C (Fd-3m, cubic), Ir substitutional (IrC), most stable geometry for each charge state
functional: hybrid DFT (HSE06)
ΔEf (q = 0) at a hydrostatic volume change ΔV/V0 = -1.5%: 611 meV
ΔEf (q = 0) at a hydrostatic volume change ΔV/V0 = +1.5%: -594 meV
change in defect formation energy at -2% biaxial strain in the (001) plane, most favorable orientation, charge state 0: 1400 meV
change in defect formation energy at +2% biaxial strain in the (001) plane, most favorable orientation, charge state 0: -1459 meV
formation enthalpy change of the defect in charge state 0 with uniaxial loading along [110] to -1% strain, preferred orientation: 315 meV
formation enthalpy change of the defect in charge state 0 with uniaxial loading along [110] to +1% strain, preferred orientation: -407 meV

4H-SiC, defect pair of a Cl-on-C substitution and the O interstitial (Cl_C–O_i), most stable geometry for each charge state
functional: hybrid DFT (HSE06)
remark: its two charges lie on unlike sites or axes; not checked against measurements
transition level (+/3+) above Ev: 0.59 eV
pressure coefficient of the (+3/+1) charge transition level with respect to the valence band edge: -6 meV/GPa
rate of change with pressure of EC − ET for the (+3/+1) level: 8 meV/GPa

reaction Ti(CH3CH(CH2)CH3)F3* → Ti(CH3C(CH2)CH3)F3* + H* on Al-terminated γ-TiAl(110)
functional: r2SCAN+rVV10//rev-vdW-DF2
remark: this method puts whole depositions too far uphill; the slab's lower magnetic state isn't used
reaction energy relative to isolated adsorbed species, without coadsorbate interactions: 0.19 eV

cell of 16 MgO formula units in the NaCl structure with 2 Be substituting for Mg, one quasi-random cell, (111) film at +1% biaxial strain, space group P1, pseudocubic axes a ≤ b ≤ c, single domain at 0 K and fixed strain
functional: DFT-PBEsol
remark: not checked against measurements; r2SCAN+rVV10 misses the rise in permittivity seen in real (Be,Mg)O films
ΔD/(ε0 ΔE) normal to the film between E = ±1 MV/cm: 10.4
change in out-of-plane polarization from 0 to 1 MV/cm: 0.83 μC/cm²
dielectric energy storage density under a field of 1 MV/cm perpendicular to the film: 0.42 J/cm³

wurtzite Al0.67Sc0.33N with Lu on 16.7% of the cation sites, stress-free, one quasi-random Al24Sc16Lu8N48 cell
functional: hybrid DFT (HSE06)
longitudinal acoustic velocity along c (open circuit): 6.89 km s⁻¹

dissociation of an isolated RhF2Cl molecule into RhFCl and F⁻ upon capture of a free electron
functional: CCSD(T)//ωB97X-D3(BJ)
remark: not checked against measurements
thermochemical threshold Eth(0 K): -0.45 eV

bare CoSi2(111), ending in a Si-Co-Si trilayer, surface Co atom (bonded to H and 7 Si; 0.6 Å below the adsorbate-free surface's top heavy atom) beside reacted SiH3(NiPr2) (split into C6H16NSi (on Co and Si) and H (on Co and Si)), coverage 0.91 per nm²
functional: RPBE ΔSCF on r2SCAN+rVV10 geometries
remark: its lab check passed, but had no case like this; its calibration, in a metal, may not carry over; other products may be lower
Co 2p3/2 core-level binding energy relative to EF (calibrated against one experimental peak): 778.53 eV

amorphous SiO2, reaction Si-O + HCl → Si-Cl + H-O of one molecule with one Si-O bond, at one 1.62 Å bond picked for a low transition state, with the attacked Si bonded to 4 O, and the leaving O to 2 Si at an angle of 128° to the bond, before the molecule comes
functional: r2SCAN+rVV10
remark: a learned potential made the glass
net charge on the attacked Si by Bader partitioning: 3.26 e
Bader charge q(O) of the leaving atom: -1.62 e